PBEsol gives neutral Cu_i in tetragonal Ge5SiN8 (No. 82) (supercell of 28 atoms) (remark: doubtful: the moment doesn't fit the electron count, so bands are partly filled on this k-mesh) a net spin moment of the cell of 0.778 μB and a largest spin moment on one atom of 0.124 μB.

PBE predicts that Li6F5Cl (P2/m) has a lattice constant a of 5.699 Å, a lattice constant b of 2.982 Å and a lattice constant c of 7.314 Å.

PBE+D3(BJ) gives rhombohedral Ta2SSe3 (No. 160) a lattice constant a of 6.788 Å, a lattice constant c of 18.57 Å, a density of 8.485 g/cm³, a mean distance to the nearest neighbour of 2.533 Å and a mean spacing of the layers of 6.189 Å.

PBE predicts that orthorhombic GaAl5As6 (No. 25) has a lattice constant a of 4.057 Å, a lattice constant b of 12.18 Å and a lattice constant c of 5.728 Å.

RPBE predicts that tetragonal HfZrO4 (HZO) (No. 88) (remark: doubtful: it includes the strain energy of another functional's geometry) has a formation energy of -3.26 eV/atom.

PBE predicts that trigonal GaAl5N6 (No. 157) has a lattice constant a of 5.442 Å, a lattice constant c of 5.061 Å, a density of 3.693 g/cm³, a mean distance to the nearest neighbour of 1.907 Å and a shortest distance between two atoms of 1.894 Å.

r²SCAN gives the (11-20) surface of GaAlNP (P3m1) (8.7 Å film) a computed band gap of 1.14 eV.

PBE predicts that the (11-20) surface of layered LiCoO2 (R-3m) (8.5 Å film) has a surface energy of 2.09 J/m2.

MACE-MPA-0+D3(BJ) (machine-learned potential) gives monoclinic Bi2InSbTe6 (No. 6) a volume of 32.3 Å³/atom.

LDA gives a 2D form of graphite (carbon) (No. 194) (2L) a cleavage energy of 0.15 J/m2.

PBE predicts that the (11-20) surface plane of trigonal Mg3P2 (magnesium phosphide) (No. 164) (thickness t = 10.3 Å) has an ionization potential of 4.37 eV.

PET-OMAD-S (machine-learned potential) predicts that the trigonal SnSi3C4(11-20) surface (No. 156) (thickness t = 8.0 Å) has a surface energy of 2.09 J/m2.

PBEsol gives the orthorhombic SnSiO4(100) surface (No. 31) (thickness t = 7.4 Å) an ionization potential of 6.48 eV.

r2SCAN+SOC predicts that a neutral Ir-on-W antisite in WIrO4 (I41md) (24-atom cell, from the pure elements) (remark: doubtful: it includes the strain energy of another functional's geometry) has a formation energy of 2.46 eV.

PBE predicts that the trigonal PdTeSe(11-20) surface (No. 156) (thickness t = 7.8 Å) has a mean distance to the nearest neighbour of 2.585 Å, a distance between the film's outermost nuclei of 6.381 Å and a shortest distance between two atoms of 2.549 Å.

HSE06@PBE gives the monoclinic GeSi2N4(010) surface (No. 11) (thickness t = 7.4 Å) a computed band gap of 2.24 eV.